Calculated properties

According to B2GP-PLYP-D3(BJ)//ωB97X-D3(BJ), the gas-phase dissociative electron attachment e⁻ + TiPh(OMe)3 → Ti(OMe)3⁻ + Ph (remark: not checked against measurements) has a thermochemical threshold energy at 0 K of 3.09 eV.

According to rev-vdW-DF2, the reaction Ru(Me-amd)2(CO)2* → Ru(Me-amd)(CO)2* + Me-amd* on Ru(0001) precovered with 5.0 CH3 per nm² (1.59 nm² cell, Me-amd: N,N'-dimethylacetamidinate) (remark: DFT didn't follow the whole path) has a Ru-N distance in the transition state (breaking bond) of 2.61 Å, a magnitude of the transition state's imaginary frequency (rigid slab) of 65 cm-1, a net Bader charge on the adsorbate in the transition state of -1.38 e and a zero-point correction to the forward barrier of -0.01 eV.

At the r2SCAN on r2SCAN+rVV10 geometries level, a C atom (in C5HF6O2; bonded to 3 F and C; one of 2 alike) of reacted hexafluoroacetylacetone (enol) (split into C5HF6O2 (on N and Si) and H (on N)) on bare β-Si3N4(0001) (coverage 0.67 per nm²) (remark: the surface is metastable, as it has a lower form; other products may be lower) shows a Bader charge of C (ground state) of 1.86 e, a Bader charge of C (with the core hole, counting its charge) of 0.92 e, an adsorbate's gain of Bader electrons with the core hole (which overstates the charge transfer) of 0.29 and a range of the initial-state C 1s shifts over the like atoms (highest less lowest) of 0.11 eV.

At the r2SCAN meta-GGA level, an O atom (bonded to 4 In; 3.53 Å from the defect) at an O vacancy holding one H (charge -1; as H on metal; the missing O was bonded to 2 In and 1 Ga; nearest metals Ga at 1.9 Å, In at 2.1 Å, In at 2.3 Å, In at 3.2 Å and Ga at 3.3 Å) in amorphous indium-gallium oxide (2:1 In:Ga) (remark: not checked against measurements; a learned potential made the glass; metals trap two of the electrons, and in HSE06 such forms are almost never as stable as charge +1; without the cell's charged background, about 0.2 eV higher per unit of positive charge; with the core hole its sign may differ) shows an initial-state O 1s binding-energy shift (relative to its element's mean in the defect-free film) of -0.44 eV and an initial-state O 1s binding-energy shift (relative to the same atom without the defect) of 0.14 eV.

According to rev-vdW-DF2, the O-transfer step from adsorbed CHCC(O)CHCHCC to the Rh(100) surface, CHCC(O)CHCHCC* → CHCCCHCHCC* + O* (remark: this method missed its lab check) has an activation barrier from the adsorbed reactant of 1.20 eV.

At the harmonic transition-state theory on rev-vdW-DF2 level, the SiCl3OC(CH3)(CHC(CH3)(O))* → acac* + SiCl3* step on NiSi(010) (Ni/Si termination, axes b < a < c) (acac: acetylacetonate) (remark: this method missed its lab check on barriers; the path may rise further; only an estimate, as no saddle converged) shows a log10 of the backward rate constant in s⁻¹ (300 °C, per site at unit coverages) of -0.5 and a log10 of the reaction probability per collision from the gas (300 °C) of 0.0.

According to LC-ωPBE-D3(BJ)/SMD//B3LYP-D4, the reaction of SiF3(SiH2F) with H2O in water to give SiH3F and SiF3(OH) (in pure water, 1 M undissociated molecules, continuum solvation only) (remark: checked against only a few measurements) has a Gibbs energy of reaction at 25 °C of -123.1 kJ/mol.

At the r2SCAN on r2SCAN+rVV10 geometries level, a surface Ti atom (bonded to 5 N, and to Cl of the adsorbate; level with the adsorbate-free surface's top heavy atom; one of 3 alike) beside intact adsorbed InCl3 on clean (100) surface of TiN (θ = 0.86 nm⁻²) (remark: partly dissociated, with a bond stretched by over 18%) shows a Bader charge of Ti (ground state) of 1.91 e, a Bader charge of Ti (with the core hole, counting its charge) of 1.53 e and a range of the initial-state Ti 2p3/2 shifts over the like atoms (highest less lowest) of 0.06 eV.

According to r2SCAN meta-GGA, an N vacancy with added H near the interface of Si3N4 on the polar faces of GaN (1.4 Å deep in a-Si3N4 on N-face GaN (000-1), interface 2) (remark: one site in one model; the passivant doesn't stay bonded at the defect; not checked against measurements) has a binding energy (positive if bound) relative to a free H atom (charge +1 before and after) of 1.50 eV.

At the HSE06-D3(BJ)//r2SCAN+rVV10 level, the etch step *TiCl2 + HF(g) → *TiCl2-F + H (on 1 O), where F is shared with Ti (HF splitting its H-F bond) on chlorinated (110) surface of rutile TiO2 bearing 2.6 Cl/nm² at terminal sites and 2.6 Cl/nm² at bridging sites (site with one Ti having initial d(Ti–O) = 1.83, 1.84, 1.96, 2.01 Å and d(Ti–Cl) = 2.47, 2.50 Å, cell area 1.15 nm²) (remark: not checked against measurements; a higher saddle may lie on the way; includes the strain of a crowded layer; other bonds change too; sensitive to the slab's thickness; the product isn't quite the equation's; the saddle covers only a later part of the step; the saddle covers only part of the step) shows a reverse barrier of 1.27 eV.

At the r2SCAN meta-GGA level, a F interstitial paired with Si on the Ga site in hexagonal GaN (charge 0, Cs symmetry, local vibrational mode: the 7th highest of 10 found about its light atoms, shared by the defect's F and Si, in a phonon gap) (remark: further local modes may be missing) shows a share of the mode's kinetic energy (on the defect's F) of 0.30, a share of the mode's kinetic energy (on the defect's Si) of 0.24, a share of the mode's kinetic energy (on an N 1.84 Å from the defect's Si) of 0.12, a share of the mode's kinetic energy (on an N 1.85 Å from the defect's Si) of 0.06, a share of the mode's kinetic energy (on an N 1.83 Å from the defect's Si, the higher in share of 2 such) of 0.04 and a share of the mode's kinetic energy (on an N 1.83 Å from the defect's Si, the lower in share of 2 such) of 0.04.

At the HSE06 ΔSCF on r2SCAN+rVV10 geometries level, a surface O atom (bonded to Al, and to Si of the adsorbate; level with the adsorbate-free surface's top heavy atom) beside reacted SiH2Cl2 (split into ClH2Si (on O) and Cl (with no bond to the surface)) on AlN(0001), with OH on three in four of the top Al atoms and H2O on the rest (coverage 1.00 per nm²) (remark: its lab check passed, but had no case like this; the slab has an unscreened polarization field; the surface is metastable, as it has a lower form; the slab's own field lowers the top's lines by roughly 0.55 eV against the substrate's; other products may be lower) shows a core-level O 1s binding energy (from the vacuum level of the adsorbate-free surface, calibrated to one measured line) of 535.60 eV.